Within r2SCAN+rVV10, A15 AuTa3 is found to have a near-Fermi-level density of states (DOS, window half-width ≈ 0.4 eV) of 1.070 states/eV per atom.
The (001) face of orthorhombic Al8Ir2V (Immm) (11.1 Å thick layer) was studied in r2SCAN+SOC, where its near-Fermi-level density of states (DOS, window half-width ≈ 0.2 eV) equals 0.403 states/eV per atom.
rhombohedral CoK4P2 (R-3m) was studied in GGA-PBEsol, where its cell parameter a equals 5.523 Å, its unit cell dimension c equals 25.69 Å, its crystal density equals 2.035 g/cm³, its mean NN distance equals 2.808 Å and its average distance between Co and its 2 nearest neighbours equals 2.124 Å.
An atomically thin sheet of triclinic Re2SSeTe2 (P-1) (3-layer) was studied in r2SCAN+D3(BJ), where its energy of cleavage equals 0.4 J m-2.
monoclinic CuYBaSe3 (P21/m) was studied in r²SCAN, where its Voigt–Reuss–Hill shear modulus equals 27.73 GPa, its isotropic Young's modulus in the Voigt–Reuss–Hill (VRH) scheme equals 69.84 GPa, its Hill-averaged Poisson ratio equals 0.259, its longitudinal sound velocity vl (polycrystalline) equals 3.995 km/s, its transverse elastic wave velocity in the polycrystal equals 2.278 km/s and its ΘD (elastic) equals 250.4 K.
Within r²SCAN, neutral V_Ni (site 2 of 4) in monoclinic Ni4PtIr3Si8 (Pm) (pure-element reservoirs, 32-atom supercell) is found to have a formation energy of 2.5 eV.
Neutral Mg_Pd in trigonal PdMg5 (P31m) (72-site supercell, μ_Mg at the Mg-rich limit) was studied in rMS-RPBEl (remark: doubtful: it includes the strain energy of another functional's geometry), where its formation energy equals 0.3 eV.
The (010) face of monoclinic GaIn3NAs3 (Cm) (4.0 Å thick layer) was studied in HSE12s, where its calculated energy band gap equals 2.4 eV.
Within SCAN, neutral Ga_Al in orthorhombic AlGa3P2Sb2 (Pmm2) (32-atom supercell) is found to have a calculated largest eigenvalue gap in the neighborhood of the Fermi level of 0.428 eV and a calculated E_gap (HOMO-LUMO) of 0.428 eV.
Within PBEsol+DMFT, the (100) surface of Ni2MnGa (I4/mmm) (3.7 Å film) is found to have a largest paramagnetic-state d-shell local moment at long times of 3.913 μB and a largest instantaneous d-shell moment m_inst of 3.996 μB.
Within r²SCAN, a neutral Ni vacancy (next to 4 Mn and 8 Ni) in CrMnNi6 (P4/mmm) (32-atom cell) is found to have an average outward breathing displacement of the defect's nearest neighbours of -0.017 Å and a maximum atomic displacement in the host lattice of 0.082 Å.
Within r2SCAN+SOC, neutral Si_Pt in tetragonal GaPt4Si (P4/mmm) (24-atom supercell) is found to have a near-Fermi-level density of states (DOS, window half-width ≈ 0.4 eV) of 0.323 states/eV per atom.